DFT results

Task: estimate the MACE-MPA-0 (machine-learned potential) result for Eu3Mg2Cu2P4 (P-3m1) (on the lattice of Ba3Mg2Cu2P4).
Answer: lowest optical phonon at the zone centre (negative if imaginary) 33.03 cm⁻¹

Task: estimate the r2SCAN result for tetragonal ScZrSi2P2 (P4mm).
Answer: lowest optical phonon at the zone centre (negative if imaginary) 87.87 cm⁻¹

Task: estimate the HSE06 result for tetragonal In3BN2P2 (P-4m2) (-0.75% equibiaxial strain in (001)).
Answer: lowest optical phonon at the zone centre (negative if imaginary) 74.78 cm⁻¹

Task: estimate the r2SCAN result for scheelite lanthanum orthoniobate (uniaxial strain ε = +1.5% along [001]).
Answer: lowest optical phonon at the zone centre (negative if imaginary) 84.66 cm⁻¹, mean electronic relative permittivity 4.301, long-wavelength refractive index (mean over directions) 2.074 and birefringence (extraordinary less ordinary index) -0.047
Measurements on unstrained LaNbO4 (C2/c) find a refractive index of 2.105 (at 589 nm, middle principal value).

Task: estimate the PBEsol result for MgRhZn (Amm2) (+2% biaxial strain in the (100) plane).
Answer: lowest optical phonon at the zone centre (negative if imaginary) 84.28 cm⁻¹

Task: estimate the HSE06 result for ZrNbC2 (R3m).
Answer: lowest optical phonon at the zone centre (negative if imaginary) 153.8 cm⁻¹

Task: estimate the PBEsol result for YGaGe2 (P4/mmm).
Answer: lowest optical phonon at the zone centre (negative if imaginary) 35.38 cm⁻¹

Q: What does PBEsol give for orthorhombic Ga2Al3N5 (Imm2)?
A: The lowest optical phonon at the zone centre (negative if imaginary) is 132.4 cm⁻¹, the mean lattice thermal conductivity at 300 K is 94.55 W/(m K), the mean lattice thermal conductivity at 300 K with a single isotope of each element is 99.14 W/(m K), the mean electronic relative permittivity is 5.082 and the long-wavelength refractive index (mean over directions) is 2.254.

Q: What does MACE-MPA-0 (machine-learned potential) give for orthorhombic InB3AsBi3 (Amm2)?
A: The lowest optical phonon at the zone centre (negative if imaginary) is 51.20 cm⁻¹.

Q: What does AM05 give for hexagonal BaCuAs (P-6m2) (cell parameters taken from BaCuP)?
A: The lowest optical phonon at the zone centre (negative if imaginary) is 114.3 cm⁻¹.

Task: estimate the MACE-MPA-0 (machine-learned potential) result for MgV2Te4 (C2/m).
Answer: lowest optical phonon at the zone centre (negative if imaginary) 67.93 cm⁻¹

Task: estimate the r2SCAN result for tetragonal Na3H2At (I4/mmm) (+1% equibiaxial strain in (001)).
Answer: lowest optical phonon at the zone centre (negative if imaginary) 57.78 cm⁻¹, mean electronic relative permittivity 3.398, long-wavelength refractive index (mean over directions) 1.843 and birefringence (extraordinary less ordinary index) 0.009

Task: estimate the PBEsol result for rhombohedral BaSr2Al4O9 (R-3m).
Answer: lowest optical phonon at the zone centre (negative if imaginary) -92.65 cm⁻¹, mean electronic relative permittivity 3.887, long-wavelength refractive index (mean over directions) 1.972 and birefringence (extraordinary less ordinary index) 0.012

Task: estimate the B3LYP result for chalcopyrite silver indium disulfide (I-42d) (shear strain of +4.5% between the [100] and [001] directions).
Answer: lowest optical phonon at the zone centre (negative if imaginary) 41.89 cm⁻¹

Task: estimate the PET-OMAD-S (machine-learned potential) result for D022 TaAl3 (I4/mmm) (+0.75% shear strain between [100] and [001]).
Answer: lowest optical phonon at the zone centre (negative if imaginary) 169.6 cm⁻¹

Task: estimate the PBEsol result for Sc2InN3 (Immm) (at 5 GPa).
Answer: lowest optical phonon at the zone centre (negative if imaginary) 142.6 cm⁻¹, mean lattice thermal conductivity at 300 K 16.92 W/(m K) and mean lattice thermal conductivity at 300 K with a single isotope of each element 16.94 W/(m K)

Q: What does MACE-MPA-0 (machine-learned potential) give for cubic BaWO3 (Pm-3m)?
A: The lowest optical phonon at the zone centre (negative if imaginary) is 86.58 cm⁻¹.

Q: What does r2SCAN give for trigonal SrLaAg2Ga2 (P-3m1) (uniaxial strain ε = +2.4% along [11-20])?
A: The lowest optical phonon at the zone centre (negative if imaginary) is 67.03 cm⁻¹.

Task: estimate the PBEsol result for orthorhombic Hg3CdSe2Te2 (Pmm2).
Answer: lowest optical phonon at the zone centre (negative if imaginary) 19.31 cm⁻¹, mean lattice thermal conductivity at 300 K 0.739 W/(m K) and mean lattice thermal conductivity at 300 K with a single isotope of each element 0.741 W/(m K)

Q: What does PBEsol give for ZrFe4Pd (F-43m)?
A: The lowest optical phonon at the zone centre (negative if imaginary) is 143.7 cm⁻¹.

Task: estimate the PBEsol result for trigonal Ru7Al2 (P-3m1).
Answer: lowest optical phonon at the zone centre (negative if imaginary) 81.94 cm⁻¹

Task: estimate the WC result for 1T-platinum ditelluride.
Answer: lowest optical phonon at the zone centre (negative if imaginary) 107.5 cm⁻¹

Q: What does r2SCAN give for orthorhombic VRuNiAu (Pmmm) (cell parameters taken from VRuPtAu) (remark: doubtful)?
A: The lowest optical phonon at the zone centre (negative if imaginary) is 49.77 cm⁻¹.

Task: estimate the PET-OMAD-S (machine-learned potential) result for MoC (Cmcm) (at 4 GPa).
Answer: lowest optical phonon at the zone centre (negative if imaginary) 98.52 cm⁻¹